Calculated properties

* CaAg(SeO3)2 in C2/c: r²SCAN largest spin moment within a sphere 0.44 μB, best other order less best altermagnet -12 meV per magnetic atom